Calculated properties

Compound  Symmetry  Functional  Result
C10H6Br2Cl2CuF2N2  P21/c  HSE06 hybrid DFT  computed bandgap 3.30 eV
Tl5Sn3Cl12  P-62m  r²SCAN+rVV10  shortest Sn–Cl bond length 2.74 Å; shortest Tl–Cl bond length 3.10 Å